Calculated properties

[transition-state theory on r²SCAN+rVV10 (no better than guessing on published processes)] pair of bare Ru(0001) and, as its reference, amorphous HfO₂ with 6.7 OH/nm², initial uptake of (cyclopentadienyl)trimethoxohafnium after the inhibitor bis(dimethylamino)dimethylsilane (100 Pa; a full layer wherever it stays), precursor at 10 Pa (remark: this method missed its lab check on sticking probabilities; first steps on ideal surfaces, not a film's selectivity; one patch of a glass that a learned potential made; this approach missed its lab check on selectivity; uptake on HfO2 is rough; uptake on Ru(0001) may be too high): log10 of the ratio of the uptake rate on Ru(0001) to that on HfO₂ at 150 °C = -0.8, log10 of the ratio of the uptake rate on Ru(0001) to that on HfO₂ at 250 °C = -0.4, log10 of the ratio of the uptake rate on Ru(0001) to that on HfO₂ at 350 °C = -0.2